At the HSE06 + spin-orbit coupling level, n-type conduction in MgO2 (space group Pa-3, cubic) shows a Seebeck coefficient at 900 K (doping 1e+18 per cm³) of -887 μV/K, a Seebeck coefficient at 900 K (doping 1e+19 per cm³) of -689 μV/K, a Seebeck coefficient at 900 K (doping 1e+20 per cm³) of -490 μV/K and a Seebeck coefficient at 900 K (doping 1e+21 per cm³) of -291 μV/K.
According to HSE06 + spin-orbit coupling, n-type conduction in Ca2SeS (space group P4/nmm, tetragonal) has a Seebeck coefficient at 900 K (doping 1e+18 per cm³) of -635 μV/K, a Seebeck coefficient at 900 K (doping 1e+19 per cm³) of -437 μV/K, a Seebeck coefficient at 900 K (doping 1e+20 per cm³) of -244 μV/K and a Seebeck coefficient at 900 K (doping 1e+21 per cm³) of -89 μV/K.
According to r²SCAN + spin-orbit coupling, free holes in NaBrO2·3H2O (space group P-1, triclinic) (remark: The holes are so heavy that they may hop rather than move in bands, which the calculation assumes) has a Seebeck coefficient at 900 K (doping 1e+18 per cm³) of 776 μV/K, a Seebeck coefficient at 900 K (doping 1e+19 per cm³) of 578 μV/K, a Seebeck coefficient at 900 K (doping 1e+20 per cm³) of 379 μV/K and a Seebeck coefficient at 900 K (doping 1e+21 per cm³) of 181 μV/K.
At the r²SCAN + spin-orbit coupling level, free holes in Ca2MgAsP (space group Cmc21, orthorhombic) shows a Seebeck coefficient at 900 K (doping 1e+18 per cm³) of 716 μV/K, a Seebeck coefficient at 900 K (doping 1e+19 per cm³) of 518 μV/K, a Seebeck coefficient at 900 K (doping 1e+20 per cm³) of 324 μV/K and a Seebeck coefficient at 900 K (doping 1e+21 per cm³) of 154 μV/K.